Q: What does r2SCAN give for Al6GaIn11As18 in No. 1?
A: The calculated widest gap near the Fermi level is 0.798 eV and the calculated gap between filled and empty levels is 0.798 eV.

Task: estimate the PET-OMat-S (machine-learned potential) result for a neutral Nb-on-Mo antisite in Nb3WMo2 in Cmmm (24-atom cell, from the pure elements).
Answer: formation energy 0.22 eV

Q: What does PBEsol give for Zn2AuMg5 in No. 140?
A: The bulk modulus is 56 GPa.

Q: What does MACE-MPA-0 (machine-learned potential) give for a Sc-on-Ti substitution (Sc_{Ti}) in GaCo2Ti in No. 225 (1 in every 8 substituted)?
A: The substitution energy is 0.23 eV.

Q: What does r2SCAN give for a Si-on-P substitution (Si_{P}) in monazite-type BiPO4 in No. 14 (with 25% silicon)?
A: The net spin moment of the cell is 0.998 μB and the largest spin moment on one atom is 0.200 μB.

Task: estimate the PBEsol result for the Cu3Ag (100) surface in No. 129 (film thickness 8.2 Å).
Answer: surface energy 1.58 J/m2

Q: What does PBEsol give for Al2CoSi2 in No. 12 (remark: without LO-TO splitting)?
A: The highest zone-center phonon frequency is 430 cm-1.

Task: estimate the r2SCAN result for KMnF4 in P21/c.
Answer: net magnetic moment 0.67 μB/atom

Q: What does PBEsol give for the neutral Rh vacancy (V_{Rh}) in Cu9Pd2Rh in No. 123 (48-site supercell, all Δμ = 0 relative to the elemental phases)?
A: The formation energy is 1.10 eV.

Task: estimate the r2SCAN result for the neutral Ni vacancy (V_{Ni}) (site 2 of 3) in Ni9LaMg2 in No. 166 (36-atom host supercell).
Answer: mean outward shift of the defect site's first shell of neighbours 0.034 Å and largest shift of a host atom 0.246 Å

Task: estimate the GAM result for a Nb-on-Hf substitution (Nb_{Hf}) in Ti5HfN5 in No. 12 (1 in every 4 substituted) (remark: doubtful: it includes the strain energy of another functional's geometry).
Answer: substitution energy 1.28 eV

Q: What does SOGGA give for a Se-on-As substitution (Se_{As}) (next to 4 Ga) in GaInAsSb in No. 115 (1 in every 8 substituted)?
A: The calculated gap between filled and empty levels is 0.000 eV.